First-principles data

According to PBEsol, Si: silicon with 1 B and 1 C added, in charge state +1, structure c79efa has an energy difference ΔE with respect to the starting configuration of -2.37 eV.